Computed values

B4 OZn, gold substitutional on zinc, charge +2, spin 1/2, about Cs symmetry, nucleus: Au with 5 O at 2.01 to 2.31 Å, part of the defect, 2.31 Å from the atom with the most spin | HSE06 hybrid DFT | N↑ − N↓ in the atom's Voronoi cell 0.208 electrons | PAW-sphere p spin population of the atom 0.006 electrons | d-orbital spin population in the atom's PAW sphere 0.188 electrons
gas-phase reaction AlMe2(dmae) → AlMe2 + dmae, dmae: 2-dimethylaminoethoxo | PBE0-D3(BJ) (remark: not checked against measurements) | reaction enthalpy for bond cleavage at 298 K 536.9 kJ mol⁻¹ | ΔS_rxn at 298 K and 1 bar 213 J/(mol K)
rutile cell of 8 TiO₂ formula units with 2 Ti replaced with Al and 1 O atom removed, most stable candidate in the search, +1% biaxially strained (001) layer with monoclinic Cm symmetry | DFT (PBEsol) (remark: not checked against measurements) | energy of the strained cell relative to the stress-free cell 5.4 meV per formula unit | avg. in-plane stress (tensile +, compressive −) 2.8 GPa
interstitial O in non-crystalline In₂O₃, at a site where it rests at charge 0 as a peroxide ion, with O bonded to In at 2.24 Å, In at 2.37 Å, In at 2.47 Å, and O bonded to In at 2.28 Å, In at 2.29 Å, In at 2.31 Å, Fermi level at the conduction band minimum, against ½O2 | HSE06 hybrid DFT (remark: a learned potential made the glass; not checked against measurements, and a related check on crystals missed; a single hole may be bound too weakly; one site in one model) | E_form, charge state -1 0.52 eV